DFT results

At the derived from AMSET without the carriers' screening of phonons (r2SCAN's bands fitted to HSE06's, with spin-orbit coupling), and from the phonons' Boltzmann equation (r2SCAN+rVV10) level, Cu2TiSe3 in Pmmn (temperature: 300) shows a maximum p-type thermoelectric figure of merit at 600 K (κ_L scaled from 300 K) of 0.59.
At the derived from AMSET without the carriers' screening of phonons (r2SCAN's bands fitted to HSE06's, with spin-orbit coupling), and from the phonons' Boltzmann equation (r2SCAN+rVV10) level, AlInAu2Te4 in #23 (temperature: 300) shows a maximum p-type thermoelectric figure of merit at 600 K (κ_L scaled from 300 K) of 0.84.
According to derived from AMSET without the carriers' screening of phonons (r2SCAN's bands fitted to HSE06's, with spin-orbit coupling), and from the phonons' Boltzmann equation (r2SCAN+rVV10), CdTe3 in #15 (temperature: 600, bands: hse06, carriers: holes, doping: 19) has a maximum p-type thermoelectric figure of merit at 600 K (κ_L scaled from 300 K) of 1.53.
At the derived from AMSET without the carriers' screening of phonons (r2SCAN's bands fitted to HSE06's, with spin-orbit coupling), and from the phonons' Boltzmann equation (r2SCAN+rVV10) level, ScAsTe3 in #12 (temperature: 300) shows a maximum p-type thermoelectric figure of merit at 600 K (κ_L scaled from 300 K) of 0.49.